Computed values

- AuInAt4 (space group I-4): r2SCAN+SOC cell volume per atom 44.9 Å^3/atom
- Hf2Zn2Sn intermetallic (space group Cmmm): HSE03 lowest ω_opt(Γ) (< 0 if imaginary) 79.97 cm-1
- Sc2IrSn intermetallic (space group P4/mmm): optPBE-vdW cell volume per atom 20.1 Å^3/atom
- wurtzite gallium nitride, under +4.5% shear between [1-100] and [11-20]: Stillinger-Weber (force field) lowest ω_opt(Γ) (< 0 if imaginary) 169.6 cm-1
- beta-BaHfP2O8: LDA+U electron effective mass m* 0.64 m_0
- InAl4N5 (indium aluminum nitride) (space group I-4m2): r2SCAN+D3(BJ) static k value 8.9
- BeZnSeTe (space group Pmm2): r²SCAN average κL at room temperature 18.73 W m⁻¹ K⁻¹, isotopically pure lattice thermal conductivity κ_pure at room temperature, averaged over x, y and z 20.26 W m⁻¹ K⁻¹
- CaSiGeO5 (space group C2/c): MACE-MPA-0+D3(BJ) (machine-learned potential) polycrystalline transverse sound velocity 4.001 km s⁻¹, θD^el 598.3 K
- LaYPtCu intermetallic (space group Amm2), cell parameters taken from LaYPtPd: PBEsol intrinsic resistivity at 300 K 33.2 micro-ohm cm
- 2H-WSe2 (space group P63/mmc), +4.5% shear strain between [11-20] and [0001]: LDA (VWN) calculated minimum vertical band gap 1.481 eV; vs measured: unstrained WSe2 (2H, P63/mmc): smallest direct gap 1.71 eV (77 K, A exciton transition energy, exciton binding not added)
- KLi2Bi (space group Pmmn): PBEsol density 3.850 g cm⁻³, mean nearest-neighbor separation 3.023 Å, length of lattice vector a 4.843 Å, b 7.104 Å, lattice constant c 6.567 Å, mean distance d_avg of the 6 nearest atoms from the Bi site 2.856 Å
- Sn3Hg2PbS6 (space group P-31m): r²SCAN (remark: doubtful: the cell and its end members may not have kept one structure) E_mix (ref. SnHgS2 and SnPbS2, both P-3m1) 56.62 meV/atom